ZrRuCoGa intermetallic (space group P4/nmm, No. 129) by GGA-PBEsol (remark: doubtful) => highest spin magnetic moment among all atomic sites 0.259 μB
CrNiSi (chromium nickel silicide) (space group Pnma, No. 62), spins up-down-up-down by DFT-LDA => highest spin magnetic moment among all atomic sites 0.768 μB
CsK2MnSe4 (space group I-42m), spins up-up-down by GGA-PBEsol => highest spin magnetic moment among all atomic sites 1.890 μB, energy relative to the solution from a ferromagnetic initial guess -3.616 meV per Mn atom
gadolinium(III) fluoride (space group P6$_{3}$/m, No. 176) by HSE => highest spin magnetic moment among all atomic sites 6.845 μB
Cs$_{2}$OsCl$_{2}$Br$_{4}$ (space group I4/mmm, No. 139) by r²SCAN => highest spin magnetic moment among all atomic sites 1.581 μB
CoC$_{4}$N$_{2}$H$_{4}$Cl$_{2}$ (space group Cmmm, No. 65) by HSE => highest spin magnetic moment among all atomic sites 0.917 μB
CsYMnCl$_{6}$ (cesium yttrium manganese chloride) (space group P$\bar{3}$1m, No. 162) by BLYP => highest spin magnetic moment among all atomic sites 4.521 μB
manganese perrhenate (space group P$\bar{3}$m1, No. 164), +0.5% biaxial strain in the (0001) plane by GGA-PBEsol (remark: not the ground state) => highest spin magnetic moment among all atomic sites 4.658 μB
PuIn2 (space group Cmmm), +2.25% biaxial strain in the (100) plane, other dimensions held by HSE (remark: not the ground state; doubtful: the result may have an error that comes from the set-up or the analysis) => highest spin magnetic moment among all atomic sites 5.043 μB
Y$_{5}$Mo$_{2}$O$_{12}$ (yttrium molybdenum oxide) (space group C2/m, No. 12), -1.5% uniaxial strain along [100] by HSE => highest spin magnetic moment among all atomic sites 0.338 μB
Y$_{3}$TiO$_{6}$ (yttrium titanium oxide) (space group R3, No. 146) by HSE => highest spin magnetic moment among all atomic sites 0.761 μB
GdLa$_{2}$O$_{4}$Cl (space group P4/mmm, No. 123) by r²SCAN => highest spin magnetic moment among all atomic sites 6.747 μB